Simulation summary

HSE06@PBE gives a (11-20) slab of CdPbSTe (R3m, #160) (8.4 Å thick film) a theoretical band gap of 1.79 eV. Experimentally, Ge2Ta (P6222) has a band gap of 0 eV (C40, a metal, no gap). optB88-vdW predicts that CrSi2-type Ge2Ta has a theoretical band gap of 0.00 eV. HSE03 gives a (110) slab of LaLuN2 (P4/mmm, #123) (12.4 Å thick film) (remark: doubtful: the k-points may have missed a band edge, or a crossing of bands) a theoretical band gap of 0.17 eV. LDA gives a (100) slab of B4V3 (Immm, #71) (5.9 Å thick film) a theoretical band gap of 0.00 eV. As measured, bulk O2Si (phase not stated) has a band gap of 9.0 eV (300 K). HSE06@PBE predicts that a (100) slab of O2Si (Pna2_1, #33) (5.1 Å thick film) has a theoretical band gap of 7.50 eV. PBE predicts that ordered Si0.5Ge0.5O2 (C222_1, #20) has a theoretical band gap of 4.43 eV. Measurements on bulk CdTe (F-43m) find a band gap of 1.44 eV (298 K). HSE06@PBE predicts that a (110) slab of zinc-blende CdTe (F-43m, #216) (9.2 Å thick film) has a theoretical band gap of 2.17 eV. optB88-vdW gives the (010) surface of In3GaN4 (Cm) (5.2 Å film) a theoretical band gap of 0.48 eV. Experiment gives HfS2 (P-3m1) a band gap of 1.96 eV (n-type). LDA predicts that a 2D form of 1T-HfS2 (number of layers: 3) has a theoretical band gap of 0.99 eV. HSE06@PBE predicts that a 2D form of BiSbTe3 (R3m, #160) (number of layers: 3) has a theoretical band gap of 0.54 eV. r2SCAN gives ordered Hf0.5Ti0.5VO4 (P2, #3) (remark: doubtful: so small a gap may close between the k-points) a theoretical band gap of 0.03 eV. HSE06@PBE gives brucite-type H2O2Zn a theoretical band gap of 4.56 eV. In the lab, Ba3N2O12Si6 (P-3) shows an optical gap of 5.25 eV (powder, Tauc plot with exponent 1/2, diffuse reflectance). PBEsol predicts that Ba3N2O12Si6 (P-3, #147) has a theoretical band gap of 4.65 eV. PBEsol gives the (010) surface of Ge2N2O (Cmc21) (5.8 Å film) a theoretical band gap of 1.50 eV. PBEsol predicts that In3Ga3As2P4 (Cm) has a theoretical band gap of 0.33 eV. PBEsol gives a (11-20) slab of BGe2V (P3m1, #156) (3.6 Å thick film) a theoretical band gap of 0.00 eV. In the lab, bulk GaP (zinc blende, F-43m) shows a band gap of 2.26 eV (indirect). HSE06@PBE gives the (110) surface of zinc-blende GaP (F-43m) (7.7 Å film) a theoretical band gap of 1.86 eV. WC gives a (11-20) slab of ordered AlP0.5Sb0.5 (R3m, #160) (8.2 Å thick film) a theoretical band gap of 0.84 eV. PBEsol0 gives anti-K2NiF4-type Ca4OP2 a theoretical band gap of 2.68 eV. HSE06@PBE predicts that InGaAlSb3 (Imm2) has a theoretical band gap of 0.88 eV. PBE+D3(BJ) predicts that a sheet of CuHFCl (R3m) (4 layers) has a theoretical band gap of 0.00 eV. PBE+D3(BJ) gives MoReS4 (C2/m, #12) a theoretical band gap of 0.00 eV. Experimentally, Hf0.5Ti0.5O2 (orthorhombic, Pbcn) has an optical gap of 3.42 eV (film, annealed, indirect allowed transition, XPS Hf:Ti 0.38:0.62, optical absorption). PBEsol gives ordered Hf0.5Ti0.5O2 (P2_1, #4) a theoretical band gap of 2.54 eV. LDA predicts that a 2D form of CrPSe4 (C2/m, #12) (number of layers: 2) has a theoretical band gap of 0.00 eV. HSE06 predicts that a (11-20) slab of BrKO3 (R3m, #160) (18.1 Å thick film) has a theoretical band gap of 5.58 eV. PBEsol predicts that ordered YGa2Sc0.5Al0.5N4 (P3m1, #156) has a theoretical band gap of 1.84 eV. SCAN gives Al2BiO6Sc (R3, #146) a theoretical band gap of 3.34 eV. PBE0 predicts that HfO6SiSn (P2, #3) has a theoretical band gap of 6.09 eV. PBE predicts that a (001) slab of monoclinic CuF2 (7.0 Å thick film) has a theoretical band gap of 0.00 eV. PBE predicts that ordered Sn0.5Ge0.5Te (Cm, #8) has a theoretical band gap of 0.46 eV. PBE+D4 gives MgO6Zn5 (P3m1, #156) a theoretical band gap of 0.97 eV. PBE gives the (100) surface of Hf5NbN6 (C2/m) (9.5 Å film) a theoretical band gap of 0.00 eV.